1. Ge (germanium), complex formed by the oxygen interstitial and the oxygen interstitial, using measured cell parameters, net charge 0: DFT-r2SCAN Bader charge of Ge (one atom 1.2 Å from the defect's centre) 1.06 e, Bader charge of Ge (one atom 2.0 Å from the defect's centre) 0.58 e, Bader charge of Ge (mean over 2 atoms 3.1 Å from the defect's centre, the lower in value of 2 sorts there) -0.03 e, Bader charge of Ge (one atom 3.1 Å from the defect's centre, the higher in value of 2 sorts there) 0.55 e, Bader charge of Ge (mean over 2 atoms 3.4 Å from the defect's centre) 0.01 e, Bader charge of Ge (one atom 3.7 Å from the defect's centre) 0.08 e